Simulation summary

* ZnBeSe₂ (Pmc2₁): DFT-HSE06 net magnetization 0.0 μ_B/atom
* Hf₃RhN (Cmcm): DFT-r2SCAN ΔH_f -1.2 eV atom⁻¹
* Cs₂KScF₆ (Fm-3m): r2SCAN, of the electrons alone, at long wavelengths optical index n 1.490, birefringence 0.000
* BaSn3 (P63/mmc): r2SCAN+rVV10, for the best-conducting or the mean polarisation energy of the first plasmon for the polarisation of highest conductivity or averaged over polarisations 11.40 eV
* KBiF4 (P4/mmm): DFT-r2SCAN high-frequency dielectric constant ε_∞ 2.63
* Hf2Tc3Ir (P63/mmc): r2SCAN, from the optical spectrum Drude plasma frequency 4.17 eV
* Li₂RhSi (F-43m): DFT-r2SCAN hyperbolic bandwidth 0.00 eV, chroma 9, L* 81, CIELAB a* 8, b* (yellowness/blueness) 5, smallest eigenvalue of the plasma frequency tensor 7.23 eV
* KSrNi₂N₂ (Pmmm), wavelength: 633, thickness: 10: r2SCAN+rVV10, for the best-conducting or the mean polarisation energy of the first plasmon for the polarisation of highest conductivity or averaged over polarisations 3.75 eV, photon energy at which the imaginary part of the interband dielectric function reaches 1 (highest-conductivity polarization or polarization average) 1.85 eV